| formula | symmetry | system | functional | remark | result |
|---|---|---|---|---|---|
| SnVS$_{2}$Se$_{2}$ | No. 187 | - | rVV10 | doubtful: the cell is unstable against strain in DFT | C$_{11}$ 96.33 GPa; C$_{12}$ 27.61 GPa; C$_{13}$ 31.78 GPa; C$_{33}$ 44.89 GPa; C$_{44}$ -20.81 GPa |
| Pd$_{2}$Al$_{3}$ | No. 194 | - | DFT (PBEsol) | doubtful: the cell is unstable against strain in DFT | C$_{11}$ 98.01 GPa; C$_{12}$ 132.6 GPa; C$_{13}$ 112.0 GPa; C$_{33}$ 169.6 GPa; C$_{44}$ 60.93 GPa |
| Ag | No. 229 | at 2 gigapascals | PET-OMat-S (machine-learned potential) | - | C$_{11}$ 95.46 GPa; C$_{12}$ 102.1 GPa; C$_{44}$ 56.76 GPa |
| BaAl$_{2}$TiO$_{6}$ | No. 123 | - | SevenNet-0 (machine-learned potential) | - | C$_{11}$ 262.1 GPa; C$_{12}$ 202.9 GPa; C$_{13}$ 114.2 GPa; C$_{33}$ 278.6 GPa; C$_{44}$ -1251 GPa |
| CoIr2Ni3Si6 | P4mm | - | MACE-MPA-0 (machine-learned potential) | - | C$_{11}$ 173.0 GPa; C$_{12}$ 192.7 GPa; C$_{13}$ 122.4 GPa; C$_{33}$ 313.8 GPa; C$_{44}$ 91.65 GPa |
| ZrRu2N | P4/nmm | - | DFT (PBEsol) | doubtful: the cell is unstable against strain in DFT | C$_{11}$ 272.2 GPa; C$_{12}$ 349.9 GPa; C$_{13}$ 185.8 GPa; C$_{33}$ 443.8 GPa; C$_{44}$ 109.1 GPa |
| LuN$_{2}$ | No. 225 | - | hybrid DFT (HSE06) | doubtful: the cell is unstable against strain in DFT | C$_{11}$ -221.5 GPa; C$_{12}$ 325.8 GPa; C$_{44}$ 20.24 GPa |
| ordered Pb$_{2}$HgSe$_{2.5}$Te$_{0.5}$ | No. 164 | - | PET-OMat-S (machine-learned potential) | - | C$_{11}$ 48.56 GPa; C$_{12}$ 52.24 GPa; C$_{13}$ 35.34 GPa; C$_{33}$ 64.62 GPa; C$_{44}$ -12.73 GPa |
| Zn4NiMnGa2 | P4/mmm | - | SevenNet-l3i5 (machine-learned potential) | not the ground state | C$_{11}$ 127.7 GPa; C$_{12}$ 60.87 GPa; C$_{13}$ 81.27 GPa; C$_{33}$ 187.5 GPa; C$_{44}$ 33.31 GPa |
| Co$_{4}$Au$_{5}$In | No. 123 | - | MACE-MPA-0 (machine-learned potential) | - | C$_{11}$ 149.8 GPa; C$_{12}$ 101.8 GPa; C$_{13}$ 114.1 GPa; C$_{33}$ 132.8 GPa; C$_{44}$ -2.18 GPa |
| Na2LiWO3Br3 | R3 | - | PET-OMAD-S (machine-learned potential) | - | C$_{11}$ 34.56 GPa; C$_{12}$ 38.61 GPa; C$_{13}$ 12.70 GPa; C$_{33}$ 54.91 GPa; C$_{44}$ -7.68 GPa |
| Zr3NbMg2C2 | P3m1 | - | MACE-MPA-0 (machine-learned potential) | - | C$_{11}$ 111.2 GPa; C$_{12}$ 120.9 GPa; C$_{13}$ 33.80 GPa; C$_{33}$ 101.2 GPa; C$_{44}$ 21.65 GPa |
| BiV$_{2}$F$_{9}$ | No. 150 | - | PET-OMat-S (machine-learned potential) | doubtful: it relaxed to a cell whose proportions differ from the given one's by over 8% | C$_{11}$ 17.47 GPa; C$_{12}$ -20.87 GPa; C$_{13}$ 7.12 GPa; C$_{33}$ 61.21 GPa; C$_{44}$ 38.12 GPa |
| LaLi$_{3}$Al$_{2}$ | No. 191 | - | DFT (PBEsol) | doubtful: the cell is unstable against strain in DFT | C$_{11}$ 27.33 GPa; C$_{12}$ 75.63 GPa; C$_{13}$ 14.46 GPa; C$_{33}$ 64.88 GPa; C$_{44}$ 27.79 GPa |
| Ni8Li3ZnGe4 | I4/mmm | - | MACE-MPA-0 (machine-learned potential) | - | C$_{11}$ 107.4 GPa; C$_{12}$ 117.4 GPa; C$_{13}$ 75.49 GPa; C$_{33}$ 121.3 GPa; C$_{44}$ 62.74 GPa |
| SiBi$_{4}$Te$_{7}$ | No. 164 | - | GFN1-xTB (tight binding) | - | C$_{11}$ 54.01 GPa; C$_{12}$ 76.54 GPa; C$_{13}$ 60.04 GPa; C$_{33}$ 88.85 GPa; C$_{44}$ 30.12 GPa |